Simulation summary

C26H32Cl2N4NiO2 (P-1) / r2SCAN+rVV10 / E_VBM − E_VBM(opposite spin) 0.39 eV / width of the fully spin-polarized energy window above the CBM 0.85 eV
Br6 Ce1 Li1 Pb1 (P-31c, trigonal) / r2SCAN+U / E_VBM − E_VBM(opposite spin) 0.86 eV / width of the fully spin-polarized energy window above the CBM 0.78 eV
Cl7 Cu10 O16 Pb2 Se4 (Cm, monoclinic) / r2SCAN+U+rVV10 / E_VBM − E_VBM(opposite spin) 0.09 eV / width of the fully spin-polarized energy window above the CBM 0.09 eV
Mg1 O16 Ti8 (P1, triclinic) / r2SCAN+U / E_VBM − E_VBM(opposite spin) 3.08 eV / width of the fully spin-polarized energy window above the CBM 0.08 eV
F1 Mn2 O3 (Imma, orthorhombic) / r2SCAN+U / E_VBM − E_VBM(opposite spin) 0.37 eV / width of the fully spin-polarized energy window above the CBM 1.86 eV
B4 Eu3 H12 O3 (Cmc21, orthorhombic) / r2SCAN meta-GGA / E_VBM − E_VBM(opposite spin) 4.17 eV / width of the fully spin-polarized energy window above the CBM 0.40 eV
C34H28CoN4O10 (P-1, triclinic) / r2SCAN+rVV10 / E_VBM − E_VBM(opposite spin) 0.25 eV / width of the fully spin-polarized energy window above the CBM 0.00 eV
Rb2NiPu3O12 (P-1) / r2SCAN+U / E_VBM − E_VBM(opposite spin) 0.36 eV / width of the fully spin-polarized energy window above the CBM 0.35 eV
Hf1 Mo1 O4 (I41/amd, tetragonal) / r2SCAN+U / E_VBM − E_VBM(opposite spin) 0.42 eV / width of the fully spin-polarized energy window above the CBM 0.48 eV
C9H16ClCuNO8 (P-1, triclinic) / r2SCAN+rVV10 / E_VBM − E_VBM(opposite spin) 0.17 eV / width of the fully spin-polarized energy window above the CBM 0.74 eV
Br6 K1 Li1 Np1 (P-31c, trigonal) / r2SCAN+U / E_VBM − E_VBM(opposite spin) 0.24 eV / width of the fully spin-polarized energy window above the CBM 0.80 eV
Br3 C1 Eu2 Li1 N2 (Fd-3m, cubic) / r2SCAN meta-GGA / E_VBM − E_VBM(opposite spin) 3.45 eV / width of the fully spin-polarized energy window above the CBM 0.42 eV
Am1 F8 K3 (I4/mmm, tetragonal) / r2SCAN meta-GGA / E_VBM − E_VBM(opposite spin) 0.63 eV / width of the fully spin-polarized energy window above the CBM 1.39 eV
Cl5 K2 U1 (Pnma, orthorhombic) / r2SCAN+U / E_VBM − E_VBM(opposite spin) 2.93 eV / width of the fully spin-polarized energy window above the CBM 0.67 eV
F12 Ru1 Tl6 (P-1, triclinic) / r2SCAN meta-GGA / E_VBM − E_VBM(opposite spin) 0.44 eV / width of the fully spin-polarized energy window above the CBM 0.67 eV
O11 Te4 Yb2 (C2/c, monoclinic) / r2SCAN meta-GGA / E_VBM − E_VBM(opposite spin) 0.04 eV / width of the fully spin-polarized energy window above the CBM 3.18 eV
Ac1 Mg1 O6 Pu1 (P312, trigonal) / r2SCAN+U / E_VBM − E_VBM(opposite spin) 0.00 eV / width of the fully spin-polarized energy window above the CBM 0.23 eV
C14H20CoN18S2 (P-1, triclinic) / r2SCAN+rVV10 / E_VBM − E_VBM(opposite spin) 0.45 eV / width of the fully spin-polarized energy window above the CBM 1.53 eV
Mg2In3TiS8 (R-3m) / r2SCAN meta-GGA / E_VBM − E_VBM(opposite spin) 1.30 eV / width of the fully spin-polarized energy window above the CBM 0.19 eV
GaVF4 (C2/c) / r2SCAN+U / E_VBM − E_VBM(opposite spin) 0.02 eV / width of the fully spin-polarized energy window above the CBM 1.31 eV
Gd1 P2 Se6 Tl1 (P21, monoclinic) / r2SCAN+rVV10 / E_VBM − E_VBM(opposite spin) 0.01 eV / width of the fully spin-polarized energy window above the CBM 0.07 eV
Ni15Ti4O24 (P-3m1) / r2SCAN+U / E_VBM − E_VBM(opposite spin) 0.27 eV / width of the fully spin-polarized energy window above the CBM 0.02 eV
As3 Cr1 Sr3 (Cmce, orthorhombic) / r2SCAN+rVV10 / E_VBM − E_VBM(opposite spin) 0.64 eV / width of the fully spin-polarized energy window above the CBM 0.83 eV
Eu1 Mo2 O8 Tl1 (P4/nnc, tetragonal) / r2SCAN meta-GGA / E_VBM − E_VBM(opposite spin) 0.11 eV / width of the fully spin-polarized energy window above the CBM 3.27 eV